Simulation summary

Formula, Space group, System, Method, Remark, Result
low-density amorphous InGaZnO4 (mass density 5.53 g/cm³) containing an O_i defect, -, "charge 0, as a peroxide ion, with O bonded to Zn at 2.05 Å, Zn at 2.05 Å, Zn at 2.35 Å, and O bonded to Zn at 2.14 Å, In at 2.20 Å, In at 2.26 Å", DFT-r2SCAN, a learned potential made the glass, "O-O bond length 1.496 Å; highest harmonic wavenumber of the defect's atoms, with the host held 863 cm-1; mean Bader charge of that O -0.71 e"
alpha-quartz SiO2, P3221, "vanadium (V, which isn't a vacancy) on Si's site, in its lowest form at each charge", DFT-r2SCAN, the supercell may bias an open shell's anisotropy; not checked against measurements, lowest principal value of the elastic dipole (positive if it expands the crystal) (charge 0) 0.6 eV; middle principal value of the elastic dipole (positive if it expands the crystal) (charge 0) 1.0 eV; highest principal value of the elastic dipole (positive if it expands the crystal) (charge 0) 5.5 eV